| Compound | Space group | Method | Result |
|---|---|---|---|
| GaLiSi2N4 | Pmn2_1, no. 31 | HSE06 | formation energy with respect to competing phases 43 meV/atom |
| Mn2Na7Cl8F3 | R-3m, no. 166 | r²SCAN+U | formation energy with respect to competing phases 57 meV/atom |
| TlS | C2 | r²SCAN+rVV10 | formation energy with respect to competing phases 43 meV/atom |
| VFe2F6 | C2/m, no. 12 | r²SCAN+U | formation energy with respect to competing phases 44 meV/atom |
| Ta2I7Br | Cm | r²SCAN+rVV10 | formation energy with respect to competing phases 26 meV/atom |
| PdNiRb2F6 | I4/mmm, no. 139 | r²SCAN+U | formation energy with respect to competing phases 57 meV/atom |
| YCa3Sb3 | C2, no. 5 | r²SCAN+rVV10 | formation energy with respect to competing phases -24 meV/atom |
| VFeO3 | R-3, no. 148 | r²SCAN+U | formation energy with respect to competing phases -1 meV/atom |
| BiCs2Cl5 | C2/m, no. 12 | r²SCAN+rVV10 | formation energy with respect to competing phases 10 meV/atom |
| LaAc3Fe4O12 | P42/nmc | r²SCAN+U | formation energy with respect to competing phases 4 meV/atom |
| FeCo5Pt2 | P4/mmm | r2SCAN | formation energy with respect to competing phases 41 meV/atom; N(E_F) 0.71 per eV per atom |
| Ag2BaS2 | I4/mmm | r²SCAN+rVV10 | formation energy with respect to competing phases 14 meV/atom |